{"compound": "CoCu", "space_group": "R-3m", "method": "DFT (r2SCAN)", "bare plasma frequency ω_pl [eV]": 6.95, "Fermi velocity v_F (rms) [×10⁵ m/s]": 6.25, "ρ_0 × λ [×10⁻¹⁶ Ω m²]": 8.02, "minimum plasma energy ħω_p [eV]": 6.10, "largest intraband plasma frequency [eV]": 7.34, "best-axis ρλ [×10⁻¹⁶ Ω m²]": 6.81}
{"compound": "Y2RhIrAl", "space_group": "Imm2", "method": "DFT (r2SCAN)", "N(E_F) with SOC [per eV per atom]": 0.47, "spin-orbit-corrected cohesive energy E_coh [eV per atom]": 5.65}